Simulation summary

Q: What does r2SCAN meta-GGA give for tetragonal CuIrCaSi2 in I-4m2, No. 119?
A: The occupation n_5d per Ir atom is 8.3, the mean energy of the filled iridium 5d states measured from the Fermi level is -3.43 eV, the occupation n_3d per Cu atom is 9.7, the mean energy of the filled copper 3d states measured from the Fermi level is -3.82 eV, the occupation n_3p per Si atom is 3.2 and the mean energy of the filled silicon 3p states measured from the Fermi level is -3.84 eV.

Task: estimate the r2SCAN+SOC result for rhombohedral AcNa3S3 in R-3, No. 148.
Answer: SOC-induced valence-band spin splitting 0.00 meV, coefficient α of the SOC-induced valence-band spin splitting 0.00 eV Å, conduction-band spin splitting Δ_c 0.00 meV and coefficient α of the linear-in-k spin splitting in the conduction band 0.00 eV Å